DFT results

cubic Lu2Sn2O7 (lutetium stannate) (space group Fd-3m) / HSE06 hybrid DFT / calculated band gap: 4.40 eV
monoclinic La2OS2 (space group P21/c), temperature: 300, mass of: S, mass: 139.0 / Boltzmann equation in the hybrid HSE06, with S's mass set to 139 / share of the lattice thermal conductivity that is tunnelling between modes at 300 K by the Boltzmann equation in HSE06, with one element's mass changed: 8.99 % / share of the heat-carrying phonons' scattering that is by four-phonon collisions at 300 K by the Boltzmann equation in HSE06, with one element's mass changed: 5.3 % / free path beyond which half of the heat is carried at 300 K by the Boltzmann equation in HSE06, with one element's mass changed: 23.4 nm / lattice thermal conductivity along a at 300 K by the Boltzmann equation in HSE06, with one element's mass changed: 2.00 W/(m K) / lattice thermal conductivity along b at 300 K by the Boltzmann equation in HSE06, with one element's mass changed: 2.54 W/(m K) / lattice thermal conductivity along c at 300 K by the Boltzmann equation in HSE06, with one element's mass changed: 2.38 W/(m K)
monoclinic Ac6P5 (space group C2/m) / r2SCAN meta-GGA (remark: the magnetic order is undecided) / net moment: 0.08 μB/atom
Sr4Al2O6(O2) (space group P1) / r2SCAN meta-GGA / bulk modulus: 64 GPa